Simulation summary

According to TASK on r2SCAN geometries, heavily doped InP (F-43m) with 3.12% substitution of In by Mn ([Mn] = 6.1×10²⁰ cm⁻³) (neutral dopant array, unrelaxed cell (undoped r2SCAN+rVV10 lattice), site symmetry -43m, SOC off) (remark: not checked against measurements) has a fraction of the conduction band edge state on manganese of 0.3 % and a conduction-band-edge spin splitting ΔEc (minority − majority) of 0.019 eV.